CH3N* dissociation to CH2N* + H* at the (111) surface of platinum was studied in r2SCAN+rVV10//rev-vdW-DF2 (remark: not checked against measurements), where its reaction energy (each species adsorbed separately) equals 0.05 eV.

the reaction AlH3(N(CH3)3)* → AlH2(N(CH3)3)* + H* on Ru(0001) precovered with 5.9 Cl per nm² (1.02 nm² cell) was studied in RPBE//rev-vdW-DF2 (remark: no saddle, as the path falls straight to the products; the top lies below the separated reactants or products), where its energy of the proposed path's top above the adsorbed reactant equals -0.05 eV and its energy of the proposed path's top relative to the gas-phase reactant equals -2.18 eV.

A pair made of a Si-on-N antisite defect and a Ti dopant on a Si site in beta-silicon nitride (space group P6_3/m, #176) (charge +3, spin 1, on the N site with 3 Si at a mean 1.74 Å, about Cs symmetry, nucleus: Ti with 6 N at 2.47 to 2.61 Å and 3 Si at 2.71 to 2.80 Å, part of the defect and with the most spin) was studied in r2SCAN on HSE06 geometries, where its net spin on the atom (in its Voronoi cell) equals 1.693 electrons.

Within PW6B95-D3(BJ)//ωB97X-D3(BJ), the gas-phase ligand exchange TaH3Cp2 + AlH3 → TaH4Cp + AlH2Cp (remark: not checked against measurements; part of the path wasn't followed, so the barrier may be higher) is found to have a transition-state enthalpy at 298 K (relative to the separated reactants, singlet path, step 1 of 2) of 24.3 kJ/mol.

Within HSE06, a pair made of a Fe dopant on a Ga site and a Zn dopant on a Ga site in wurtzite gallium(III) nitride (total magnetic moment 4 μB for q = 0 and 5 μB for q = -1, metastable configuration at q = 0) is found to have a transition level above valence band (0/-1) of 0.64 eV and a transition level below conduction band (0/-1) of 2.58 eV.

Within rev-vdW-DF2//r2SCAN+rVV10, the reaction O-Zr(C5H5)(NMe2)2* → O-ZrH(C5H5)(NMe2)* + MeN=CH2 (β-hydride elimination; following O-H* + ZrCp(NMe2)3 → O-Zr(C5H5)(NMe2)2* + HNMe2; the grafted Zr is bonded to two O of the surface) on hydroxylated (-111) surface of monoclinic ZrO2, bearing 4.5 bridging OH groups per square nanometre (A = 1.33 nm² per surface cell) (remark: not checked against measurements) is found to have a reaction energy (to the separated products) of 1.60 eV, a reaction energy (to the adsorbed products, before desorption) of 0.86 eV and a desorption energy of the gaseous product of 0.74 eV.

A pair made of a Be dopant on a Ga site and a Ca dopant on a Ga site in beta-gallium(III) oxide (space group C2/m, #12) (charge -1, spin 1/2, on the Ga site with 4 O at a mean 1.84 Å and the Ga site with 6 O at a mean 2.00 Å, about C1 symmetry, nucleus: Ca with 6 O at 2.15 to 2.35 Å, part of the defect, 2.33 Å from the atom with the most spin) was studied in DD-PBE0 on HSE06 geometries, where its quadrupole coupling eQVzz/h of ⁴³Ca equals -3.98 MHz and its net spin on the atom (in its Voronoi cell) equals -0.001 electrons.

Within PBE0-D3(BJ)//ωB97X-D3(BJ), the reactant complex of the gas-phase protolysis Cu(iPr-amd) + H2O2 → Cu(OOH) + HiPr-amd (singlet; HiPr-amd: N,N'-diisopropylacetamidine, iPr-amd: N,N'-diisopropylacetamidinate) (remark: not checked against measurements) is found to have an enthalpy at 298 K relative to the separated reactants of -101.9 kJ/mol.

Within r2SCAN+rVV10 on rev-vdW-DF2 geometries, an ordered monolayer of the thiol C12H23F3S (R-SH → RS* + ½ H2, R = 12,12,12-trifluorododecyl) on bare Ag(111) (4.63 molecules per nm², 1 per cell) (remark: not checked against measurements) is found to have a work function of the uncoated surface of 4.53 eV.

Within r2SCAN ΔSCF, a Zn atom (with a share of the trapped electrons; neighbours O at 1.93, 2.08 and 2.13 Å; nearest metal Zn at 2.46 Å; 1.64 Å from the defect) at an O vacancy with one H 2.7 Å away (charge -1; as H on metal; the missing O was bonded to 1 In and 3 Zn; the metals nearest to the vacant site are Zn at 1.6 Å, Zn at 1.8 Å, In at 2.0 Å, Zn at 2.2 Å and Zn at 3.1 Å) in non-crystalline In–Ga–Zn oxide with [In]:[Ga]:[Zn] = 5:1:6 (remark: not checked against measurements; a learned potential made the glass; it may ionize in a larger cell; metals trap two of the electrons, and in HSE06 such forms are almost never as stable as charge +1; without the cell's charged background, about 0.2 eV higher per unit of positive charge) is found to have a core-level Zn 2p binding-energy shift (relative to its element's mean in the defect-free film) of -0.22 eV.

P on Si's site next to interstitial N in 4H-SiC (space group P63mc) (in its lowest form at each charge) was studied in DD-r2SCAN (remark: the pair may not be bound; not checked against measurements), where its lowest principal value of the elastic dipole (positive if it expands the crystal) (charge +2, Fermi level at the valence band top) equals 1.8 eV, its middle principal value of the elastic dipole (positive if it expands the crystal) (charge +2, Fermi level at the valence band top) equals 7.5 eV and its highest principal value of the elastic dipole (positive if it expands the crystal) (charge +2, Fermi level at the valence band top) equals 26.6 eV.

Within HSE06, a pair made of a C dopant on an O site and a La dopant on an Al site in α-aluminum oxide (most favourable atomic arrangement for each defect charge) (remark: not checked against measurements) is found to have a change in formation energy at a hydrostatic volume change of -1.5% (charge 0) of 541 meV, a change in formation energy at a hydrostatic volume change of +1.5% (charge 0) of -533 meV, a change in formation energy at -2% biaxial strain in the (001) plane (charge 0) of 1224 meV, a change in formation energy at +2% biaxial strain in the (001) plane (charge 0) of -1152 meV, a change in formation energy at -1% strain under uniaxial stress along [100] in the most favourable orientation (charge 0) of 96 meV and a change in formation energy at +1% strain under uniaxial stress along [100] in the most favourable orientation (charge 0) of -319 meV.